DFT results

r2SCAN+U+rVV10 gives CsFeSbCl₆ (space group C2) a cell volume per atom of 33.0 Å3/atom.